Computed values

Q: What does PBEsol on HSE06 geometries give for interstitial C in 3C-SiC in F-43m (3C polytype, charge +1, spin 1/2, about D2 symmetry, nucleus: C with 4 Si at 1.84 to 1.90 Å, 2.79 Å from the atom with the most spin, mean of 4 alike)?
A: The isotropic ¹³C hyperfine coupling constant is 18.5 MHz, the dipolar ¹³C hyperfine coupling constant T (A∥ = a_iso + 2T) is 3.51 MHz and the Voronoi spin population of the atom is 0.036 electrons.